amorphous HfO2 with 6.7 OH per nm², (cyclopentadienyl)tris(dimethylamido)hafnium adsorbed on a full inhibitor layer of butylamine (bound by BuNH2 + OH* → C4H10N* + H2O; 4.2 per nm²), less one molecule per cell,, 1.19 nm² cell; r²SCAN+rVV10 (remark: one patch of a glass that a learned potential made); d_min(H_molecule–H_inhibitor): 2.19 Å; Hf height of the precursor above the pristine layer's top heavy atom: 1.8 Å; sum of the Bader net atomic charges over the adsorbed molecule: 0.01 e
bare molybdenum(110), bis(tert-butylimido)bis(dimethylamido)molybdenum adsorbed on a full inhibitor layer of ethanol (bound by EtOH → C2H5O* + ½ H2; 5.9 per nm²), supercell area of 1.54 nm²; r²SCAN+rVV10; d_min(H_molecule–H_inhibitor): 2.25 Å; Mo height of the precursor above the pristine layer's top heavy atom: 4.0 Å; sum of the Bader net atomic charges over the adsorbed molecule: 0.02 e
bare copper(111), (cyclopentadienyl)tris(dimethylamido)hafnium adsorbed on a full inhibitor layer of hexanethiol (bound by HexSH → C6H13S* + ½ H2; 6.1 per nm²), less one molecule per cell,, supercell area of 1.48 nm²; r²SCAN+rVV10; d_min(H_molecule–H_inhibitor): 2.15 Å; Hf height of the precursor above the pristine layer's top heavy atom: 3.2 Å; sum of the Bader net atomic charges over the adsorbed molecule: 0.01 e
TiN (100), bare, tetrakis(dimethylamido)hafnium adsorbed on a full inhibitor layer of ethanol (bound by EtOH → C2H5O* + ½ H2; 6.7 per nm²), supercell area of 1.78 nm²; r²SCAN+rVV10; d_min(H_molecule–H_inhibitor): 2.11 Å; Hf height of the precursor above the pristine layer's top heavy atom: 4.2 Å; sum of the Bader net atomic charges over the adsorbed molecule: 0.01 e